DFT results

With PBEsol ΔSCF on r2SCAN geometries, we obtain for the hydrogen–silicon complex (H(i)–Si(In)) in cubic indium phosphide in F-43m, cubic (charge 0, atom: P with 1 Si at 2.30 Å and 3 In at 2.59 Å, 2.3 Å from the defect) (remark: such values missed their lab check, which had only other elements; one k-point can split like atoms by about 0.3 eV) a P 2p core-level shift relative to the perfect crystal of 0.24 eV.